Calculated properties

Task: estimate the DFT-r2SCAN result for an O atom (bonded to 2 Ga and 1 Zn; 3.32 Å from the defect) at an O vacancy (charge +2; the missing O was bonded to 1 In, 1 Ga and 1 Zn; nearest metals Ga at 2.4 Å, Zn at 2.6 Å, In at 2.6 Å, Ga at 2.8 Å and Ga at 2.9 Å) in amorphous 1:4:1 indium-gallium-zinc oxide (remark: not checked against measurements; a learned potential made the glass; without the cell's charged background, about 0.2 eV higher per unit of positive charge; with the core hole its sign may differ).
Answer: initial-state oxygen 1s core-electron binding energy minus its mean value in the film without defects 0.79 eV and initial-state ΔBE(O 1s) vs. the same atom without the defect 0.54 eV

Q: What does DFT-r2SCAN give for an In atom (neighbours O at 2.10, 2.13, 2.17, 2.20 and 2.22 Å; nearest metal Zn at 2.99 Å; 2.16 Å from the defect) at an O vacancy with one H 2.7 Å away (charge 0; as H on metal; the missing O was bonded to 1 In and 3 Zn; the metals nearest to the vacant site are Zn at 1.9 Å, Zn at 2.0 Å, In at 2.2 Å, Zn at 2.2 Å and Zn at 3.1 Å) in amorphous 5:1:6 indium-gallium-zinc oxide (remark: a learned potential made the glass; it may ionize in a larger cell; this form is never the stable one in HSE06)?
A: The spin-up minus spin-down s-electron count in the atomic PAW sphere is 0.005 electrons, the p-electron spin moment of the atom within its PAW sphere is 0.003 electrons and the spin-up minus spin-down d occupation in the atom's PAW sphere is 0.002 electrons.

Q: What does r2SCAN with a full core hole give for an O atom (neighbours Ga at 1.86 Å (which has 4 O), Ga at 1.88 Å (4 O), In at 2.18 Å (5 O)) in amorphous 2:2:1 indium-gallium-zinc oxide (defect-free, melt-quenched sample 6, broadened by 1 eV, energy scale aligned to the experimental peak of ZnO) (remark: not checked against measurements; a learned potential made the glass)?
A: The O K-edge XAS peak cross-section (1st of 3 peaks) is 1.00 Mb, the O K-edge XAS peak cross-section (peak 2 of 3) is 1.06 Mb and the σ_peak (O K-edge XAS, peak 3 of 3) is 0.38 Mb.

Task: estimate the BEEF-vdW on rev-vdW-DF2 geometries result for an ordered monolayer of the sulfonic acid C10H5F17O3S (R-SO3H → RSO3* + ½ H2, R = 1H,1H,2H,2H-perfluorodecyl) on bare Cu(100) (3.16 molecules per nm², 1 per cell) (remark: not checked against measurements).
Answer: SAM formation energy per molecule vs the unfunctionalized surface and gas-phase precursor (negative if exothermic) -1.88 eV and substrate workfunction (WF) before SAM deposition 4.73 eV

Q: What does DFT-r2SCAN give for rutile GeO2 (P42/mnm) with Si on 6.25% of the Ge sites (2.2×10²¹ cm⁻³) (periodic array of neutral dopants, at the undoped r2SCAN lattice, no spin-orbit coupling) (remark: the same calculation in HSE06 missed its lab check)?
A: The calculated doping-induced change in the separation of the host-like conduction and valence band edges is 0.007 eV.

Task: estimate the binary-encounter-Bethe (BEB) theory on G0W0 levels//ωB97X-D3(BJ) result for gaseous WSF (name: fluorosulfidotungsten) (remark: not checked against measurements).
Answer: total cross section for ionization by electron impact at 10 eV 0.107 Å², total cross section for ionization by electron impact at 12 eV 0.943 Å², total cross section for ionization by electron impact at 15 eV 2.58 Å², total cross section for ionization by electron impact at 20 eV 4.98 Å², total cross section for ionization by electron impact at 30 eV 8.02 Å² and total cross section for ionization by electron impact at 50 eV 10.1 Å²

Q: What does RPBE//rev-vdW-DF2 give for the dissociation of adsorbed AlH(CH3)2 into adsorbed AlH(CH3) and CH3 on the Al/Co-terminated CoAl(110) surface bearing 6.6 Cl atoms per nm² (simulation cell of 0.91 nm² in the surface plane) (remark: this method puts whole depositions too far uphill; a bond is so stretched that an adsorbate may be little more than its pieces; an adsorbed state may be short-lived)?
A: The ΔE of reaction with adsorbates at infinite separation is -0.13 eV.

Q: What does DFT-r2SCAN give for a threefold-coordinated Si with two O and one Si neighbours and an unpaired dangling bond, near the SiO2/Si(111) interface (1.4 Å into the amorphous SiO2 from interface 1, total charge 0, reaction: Si-H + HF → Si-F + H2) (remark: one path at one site in one model; the products have a lower arrangement; only H's modes are counted; not checked against measurements)?
A: The change in forward barrier height due to zero-point energy, for hydrogen is -0.125 eV, the zero-point correction to the forward migration or reaction barrier for ²H is -0.088 eV, the ΔZPE‡_rev (H) is 0.003 eV, the ΔZPE of the reverse barrier with deuterium is 0.002 eV, the zero-point energy correction to the reaction energy, with hydrogen is -0.128 eV and the ZPE correction to ΔE_rxn with D in place of H is -0.090 eV.

Q: What does RPBE give for interstitial C at the coincidence interface of Al-terminated θ-CuAl2(001) with Ta-terminated WC-type TaN(0001) (one solute atom per 1.08 nm², matched at 3:15 surface cells, rotated by 15°, TaN strained by 0.1% and -3.7%) (remark: the same calculation in r2SCAN missed its lab check; an idealized interface, with no sites tried inside the TaN; the fracture surfaces are metastable; may depend strongly on the coverage; the conductor would break within itself first)?
A: The Rice-Wang ΔW_sep per solute, solute retained on the cleaved TaN surface (< 0 embrittling) is -1.03 eV.

Task: estimate the RPBE ΔSCF on r2SCAN+rVV10 geometries result for a surface Si atom (bonded to Si and 4 Ti, and to Hf of the adsorbate; level with the adsorbate-free surface's top heavy atom; one of 2 alike) beside reacted HfCp(NMe2)3 (split into C6H18HfN3 (on Si and Ti) and C5H5 (on Ti)) on clean (001) face of TiSi2 in the C54 structure (adsorbate coverage of 0.64 per nm²) (remark: its lab check passed, but had no case like this; the thin slab distorts; the surface is metastable, as it has a lower form; other products may be lower).
Answer: Si 2p3/2 binding energy (referenced to the Fermi level, calibrated to one measured line) 98.86 eV and Si 2p3/2 CLS relative to the substrate component -0.22 eV

Q: What does G0W0@r2SCAN + r2SCAN relaxation energies give for the point defect C_F in fluorite calcium difluoride (remark: an unsure finite-size correction; the host's gap may be too narrow; a doubtful quasiparticle; not converged with the cell's size; not checked against measurements)?
A: The (+2/+3) triple donor level above the valence band is 4.96 eV.

Q: What does ωB97M-V//ωB97X-D3(BJ) give for the gas-phase dissociative ionization e⁻ + W(C2Me2)(CO)5 → W(C2Me2)(CO)4 + CO⁺ + 2 e⁻ (C2Me2: 2-butyne) (remark: not checked against measurements)?
A: The minimum energy thermochemically required for the reaction at 0 K is 14.88 eV.

Q: What does r2SCAN+rVV10 give for the band of the Si-O stretch of OH bonded to Si (mixed with the bend of OH bonded to Si; motion of the slab's own bonds; the higher in wavenumber of 2 such; one mode per cell) at the reacting site before the step O-HfCl2(OH)* + H2O → O-HfCl(OH)2* + HCl (earlier: HfCl4 binds at O-H and loses Cl as HCl, then H2O replaces the grafted group's Cl with OH, releasing HCl) on OH-terminated α-cristobalite SiO2(101) with 4.9 single Si-OH groups per nm² (lateral cell size 1.6 nm²) (remark: not checked against measurements)?
A: The infrared intensity I⊥ (per cell, field perpendicular to the surface plane) is 4.4 km/mol.

Task: estimate the r2SCAN+rVV10 result for the reaction Ge-Se + HF → Ge-F + H-Se of one molecule with one Ge-Se bond in amorphous GeSe (at one 2.4 Å bond picked for a low product, with the attacked Ge bonded to 4 Se, and the leaving Se to 2 Ge at an angle of 94° to the bond, at the transition state) (remark: a learned potential made the glass; other bonds change too).
Answer: Bader charge on the attacked Ge atom 1.00 e, Bader charge on the leaving Se atom -0.30 e, Bader charge of the fluorine from the molecule -0.76 e and Bader charge of the transferred hydrogen 0.27 e

Task: estimate the rev-vdW-DF2 result for Rh(MeCp)(chd) adsorbed on Rh(111) precovered with 1.3 (MeCp) per nm² (1.57 nm² cell, chd: 1,3-cyclohexadiene).
Answer: Bader net charge Q_ads 0.11 e, ΔΦ_ads -0.74 eV and highest harmonic wavenumber of the adsorbate 3125 1/cm

Task: estimate the DFT-r2SCAN result for an O atom (bonded to 3 In and 1 Ga; 2.65 Å from the defect) at interstitial H (charge -1; as H on metal; nearest metals Ga at 1.6 Å, In at 2.0 Å, In at 3.1 Å, In at 3.3 Å and In at 3.4 Å) in amorphous 4:1:1 indium-gallium-zinc oxide (remark: not checked against measurements; a learned potential made the glass; usually not the lowest form at this charge; includes a lasting rearrangement of the glass; without the cell's charged background, about 0.2 eV higher per unit of positive charge; with the core hole its sign may differ).
Answer: initial-state oxygen 1s core-electron binding energy minus its mean value in the film without defects 0.56 eV and initial-state ΔBE(O 1s) vs. the same atom without the defect 0.06 eV